First-principles data

Formula, Symmetry, System, Functional, Remark, Result
As2 Ba1 Zn2, -, "(101)-cut slab, ~12 Å thick, indexed on the ordered crystal's axes", PBEsol, -, IP 4.4 eV
rhombohedral Cu2 Mo1 S6 Sn1, "R3, #146", "neutral Mo on the Cu site (6-fold site), relative to the pure elements, supercell of 30 atoms", PBE, -, defect formation energy -0.8 eV
Rb12IClBr10, C2/m, -, r2SCAN, -, CBM effective mass 0.33 mₑ
orthorhombic H1 Li1 S1, "Ama2, #40", "neutral Li vacancy defect, relative to the pure elements, supercell of 48 atoms", PBE, doubtful: it includes the strain energy of another functional's geometry, defect formation energy 3.6 eV
tetragonal ordered MgS₀.₈Te₀.₂, "I-4m2, #119", "(100) slab, 8.3 Å thick", HSE06, -, electron affinity (EA) 2.9 eV
rhombohedral S2 Se4 Sn3, "R3, #146", "2D form, 2-layer", PBE, -, directionally averaged hole effective mass (harmonic mean) 0.420 mₑ
In3AlGaAsSb4, Cm, -, PET-MAD-S 1.6 (machine-learned potential), -, modulus of rigidity (Hill average) 24.45 GPa; Young's modulus (Voigt–Reuss–Hill average) 62.60 GPa; highest phonon frequency at q = 0 for the cell used in the calculation 306.3 cm^-1; ΔE_mix vs. Cm In₃Al₂AsSb₄ and Cm In₃Ga₂AsSb₄ -6.360 meV atom⁻¹
BaSrF4, R-3m, -, PBEsol, -, bulk elastic modulus 70 GPa